Within r2SCAN+rVV10, triclinic K2Se3Sn (space group P-1) is found to have a lattice thermal conductivity in its best direction at 300 K by the Boltzmann equation in r2SCAN of 0.81 W/(m K).
trigonal Al2F9In (space group P-3c1) (temperature: 300, grain: 20) was studied in r2SCAN meta-GGA, where its lattice thermal conductivity in its best direction at 300 K by the Boltzmann equation in r2SCAN equals 6.74 W/(m K), its mean lattice thermal conductivity with one isotope of each element at 300 K by the Boltzmann equation in r2SCAN equals 4.93 W/(m K), its share of the heat-carrying phonons' scattering that is by four-phonon collisions at 300 K by the Boltzmann equation in r2SCAN equals 7.9 %, its free path beyond which half of the heat is carried at 300 K by the Boltzmann equation in r2SCAN equals 30.6 nm, its lattice thermal conductivity along a at 300 K by the Boltzmann equation in r2SCAN equals 4.02 W/(m K) and its lattice thermal conductivity along b at 300 K by the Boltzmann equation in r2SCAN equals 4.02 W/(m K).
Within r2SCAN meta-GGA, orthorhombic BaY2O4 (barium yttrium oxide) (space group Pnma) is found to have a lattice thermal conductivity in its best direction at 300 K by the Boltzmann equation in r2SCAN of 8.62 W/(m K).
Within r2SCAN+rVV10, orthorhombic CdMg2S2Te (space group Cmc21) is found to have a lattice thermal conductivity in its best direction at 300 K by the Boltzmann equation in r2SCAN of 6.62 W/(m K).